Simulation summary

Our DFT code (r2SCAN) run on Nb-doped WSe2 (10^17.5 cm⁻³) grown at 1100 °C with an anion share of 0.12 (remark: in holes, at the solubility limit) finished: common logarithm of the doping limit per cubic centimetre = 21.08
VASP (r2SCAN) run on Si with 1×10¹³ cm⁻³ Al at +0.6% strain (remark: the next with an even envelope) finished: energy separation to the next level = 28.9 meV